Calculated properties

formula  symmetry  theory  result
O4 Sb1 Y1  C2/c  r2SCAN+SOC  spin splitting of the valence band 0.00 meV; α (VB spin splitting) 0.00 eV Å; spin splitting ΔCB 0.00 meV; conduction-band spin-splitting coefficient α 0.00 eV Å
Mg4Pd5Sn6  R3m  r2SCAN meta-GGA  product of resistivity and electron mean free path along the least favourable axis 15.8 ×10⁻¹⁶ Ω m²